Q: What does r2SCAN molecular dynamics give for the recoil ejection of OH from the surface of fluorinated monoclinic HfO2(001), with 7.6 bridging F per nm², then modified (added HF: 0.9 per nm²) (kick along the outward normal to the group OH as a whole, which has 2 O-Hf bonds to the surface and whose O lies 0.96 Å below the highest atom, 1.06 nm² cell at 0 K, one trajectory after a recoil of 7.634 eV)?
A: The increase in potential energy at t = 5.96 fs is 1.43 eV, the increase in potential energy at t = 12.97 fs is 3.55 eV, the increase in potential energy at t = 21.56 fs is 4.76 eV, the increase in potential energy at t = 33.56 fs is 6.05 eV, the increase in potential energy at t = 46.82 fs is 6.38 eV and the increase in potential energy at t = 63.74 fs is 6.56 eV.